[DFT-PBEsol] Ca3Ag3As2P (No. 189) (remark: doubtful): elastic stiffness coefficient c44 = 46.51 GPa, ν (Hill average) = 0.248, longitudinal sound speed in the polycrystalline material = 4.778 km s⁻¹, transverse sound velocity vt of the polycrystalline aggregate = 2.767 km s⁻¹, Debye temperature ΘD from the average sound velocity = 336.1 K
[DFT-PBE] Ti4Pt12Si15Ge (Cm): DOS within ~0.4 eV of EF = 0.505 states/eV per atom